First-principles data

SrU₂S₅ [P2₁/c, no. 14]
functional: r2SCAN shifted to the HSE06 gap
RI at 589 nm (18° from the c axis): 2.39
RI at 589 nm (vibration direction 18° from a): 3.10
index of refraction for b-polarized light (589 nm): 2.97

La₅AsSe₄ [I4/mmm, no. 139]
functional: r2SCAN+rVV10
interband part of Im ε(ω) at a photon energy of 3 eV: 3.0
interband part of Im ε(ω) at a photon energy of 5 eV: 7.0

CaZnGa3 [I4mm]
functional: r2SCAN
interband part of Im ε(ω) at a photon energy of 3 eV: 25
interband part of Im ε(ω) at a photon energy of 5 eV: 5.6

HfNb2As [Cmcm]
functional: r2SCAN
L* (CIELAB colour): 77
a*: -1
CIE b*: 2
chroma (C*ab): 2